Simulation summary

Calculations on InGa$_3$Al$_2$N$_6$ in Cm with rSCAN yield a directional harmonic mean hole mass ⟨1/m$_h$*⟩⁻¹ of 0.667 m₀.
Calculations on titanite-type MnSi$_2$O$_5$ with PBE+U yield a maximum atom-resolved spin moment of 4.640 μB.